LaF3 surface with (0001) orientation, ligand transfer F* + AlCl(CH3)2 → Cl* + AlF(CH3)2, which hands Cl to a top La atom (originally bonded to 9 F; already with 1 Cl in place of as many F), lateral cell area of 1.33 nm² by r²SCAN+rVV10 (remark: other bonds change too; the saddle covers only part of the step; the saddle may be that of another motion) -> net Bader charge on the reacting F atom at the saddle point -0.89 e, net Bader charge on the reacting Al atom at the saddle point 2.44 e, net Bader charge on the reacting Cl atom at the saddle point -0.82 e